Computed values

r²SCAN gives Sn5GeSi3C (space group Cm, no. 8) a density of 5.082 g/cm³, a mean distance to the nearest neighbour of 2.399 Å, a lattice constant a of 21.48 Å, a lattice constant b of 4.125 Å, a lattice constant c of 5.839 Å and a β of the conventional cell of 105.6 °.
r²SCAN predicts that YBaTe2 (space group P4/mmm, no. 123) has a density of 5.571 g/cm³, a mean distance to the nearest neighbour of 3.288 Å, a lattice constant a of 4.671 Å, a lattice constant c of 6.576 Å and a mean distance from the Y site to its 6 nearest neighbours of 3.298 Å.
GGA-PBEsol predicts that Sn4S2SeTe (space group R3m) has a density of 5.949 g/cm³, a mean distance to the nearest neighbour of 2.934 Å, a lattice constant a of 4.199 Å, a lattice constant c of 40.89 Å and a mean distance from the Sn site to its 6 nearest neighbours of 2.966 Å.
r²SCAN predicts that Sr2As2O2TeSe2 (space group C2/m, no. 12) has a density of 4.959 g/cm³, a mean distance to the nearest neighbour of 2.269 Å, a lattice constant a of 13.23 Å, a lattice constant b of 3.972 Å, a lattice constant c of 9.768 Å and a β of the conventional cell of 123.0 °.
r²SCAN predicts that IrHf2Mg (space group Fm-3m, no. 225) has a density of 12.85 g/cm³, a mean distance to the nearest neighbour of 2.887 Å, a lattice constant a of 6.668 Å and a mean distance from the Hf site to its 8 nearest neighbours of 2.887 Å.
r²SCAN gives AlW (space group P6_3/mmc, no. 194) a density of 11.35 g/cm³, a mean distance to the nearest neighbour of 2.757 Å, a lattice constant a of 2.832 Å, a lattice constant c of 8.879 Å and a mean distance from the W site to its 12 nearest neighbours of 2.795 Å.
r²SCAN gives PbGaFe (space group F-43m, no. 216) (remark: not the ground state) a density of 8.995 g/cm³, a mean distance to the nearest neighbour of 2.712 Å, a lattice constant a of 6.263 Å and a mean distance from the Pb site to its 4 nearest neighbours of 2.712 Å.
r²SCAN predicts that ZnCo2Nb (space group Fm-3m, no. 225) (-1.2% biaxial strain in the (001) plane) has a density of 9.079 g/cm³, a mean distance to the nearest neighbour of 2.541 Å, a shortest distance from Zn to its first shell of neighbours of 2.541 Å, a longest distance from Zn to its first shell of neighbours of 2.541 Å and a strain normal to the (001) plane of 1.547 %.